First-principles data

Within DFT (PBEsol), TiNbHfGeO8 [P222] (remark: doubtful: the cell and its end members may not have kept one structure) is found to have an energy of mixing from HfNbTi2O8 and HfNbGe2O8 in the P422 structure of -33.39 meV/atom.